Calculated properties

The (110) face of tetragonal NiFeMn (I4mm) (5.2 Å thin film) was studied in PBEsol, where its net spin moment equals 2.31 μB/atom.
Within MACE-MPA-0 (machine-learned potential), the (10-10) face of hexagonal WN (P63/mmc) (9.8 Å thin film) is found to have a specific surface energy of 1.67 J m-2.
Within RPBE, the (010) face of orthorhombic BiGaNi2 (Pmc21) (18.0 Å thin film) (remark: doubtful: it includes the strain energy of another functional's geometry) is found to have a specific surface energy of 0.58 J m-2.
Within PBEsol, the (110) face of zinc-blende CdS (6.3 Å thin film) is found to have an E_vac − E_CBM of 4.23 eV. Experimentally, CdS (P63mc) has an electron affinity of 4.5 eV.
Within PET-OMat-S (machine-learned potential), a neutral Te vacancy (V_{Te}) in orthorhombic CoTe2 (Pnnm) (Te-rich limit, 24-atom supercell) is found to have a formation enthalpy of 1.24 eV.
A sheet of alpha-PbO (P4/nmm) (3 layers) was studied in r2SCAN+rVV10, where its VBM depth below vacuum equals 4.37 eV.
Within PBEsol, the (111) face of bcc W (10.9 Å thin film) is found to have a calculated electronic band gap of 0.00 eV. Experiment gives bulk W (Im-3m) a band gap of 0 eV (a metal, no gap).
The (001) face of monoclinic Al9Ir2 (P21/c) (8.7 Å thin film) was studied in PBE, where its specific surface energy equals 1.57 J m-2.